Calculated properties

When wurtzite AlN with Hf on 6.25% of the cation sites and compensating vacancies on 2.08% of the cation sites ((0001) film at +1% biaxial strain, one quasi-random Al44Hf3N48 cell) is calculated with DFT (r2SCAN) (remark: not checked against measurements), the lattice constant a is 3.174 Å and the lattice constant c is 4.969 Å.

We ran r2SCAN+rVV10 on a single Ru adatom on the Cu_0.75Zn_0.25 top layer of Cu(100) (remark: the added element's arrangement is assumed) and found that its distance to the nearest Cu atom (at the easiest hop's saddle) is 2.34 Å, its height above the clean surface's outermost atom (at the easiest hop's saddle) is 1.79 Å, its Bader charge (at the easiest hop's saddle) is 0.01 e and its magnitude of its Hirshfeld spin moment (at the easiest hop's saddle) is 2.61 μB.